Crystal	System	Method	TS distance between the Ga and Sb atoms that become bonded [Å]	TS distance between the C and Al atoms that become bonded [Å]	d(Ga–C) at the TS (bond cleaved) [Å]	Lower limit of the transition-state imaginary frequency [1/cm]
clean AlSb (110)	reaction Ga(C2H5)3(g) → Ga(C2H5)2* + C2H5* (dissociative adsorption; Ga(C2H5)2 goes to the Sb atom and C2H5 to the Al atom) at two bonded surface atoms (bare Al and bare Sb), periodic surface cell, 1.61 nm²	r2SCAN+rVV10	2.66	2.06	2.60	42